## Sr4AuZn3 (Pmm2), neutral Zn vacancy (site 3 of 3), 32-atom cell, from the pure elements
HSE06 results
remark: doubtful: it includes the strain energy of another functional's geometry
defect formation enthalpy ΔH_f: 0.58 eV

## orthorhombic perovskite ScCrO3
r2SCAN results
remark: not the ground state
V/N: 10.0 Å³/atom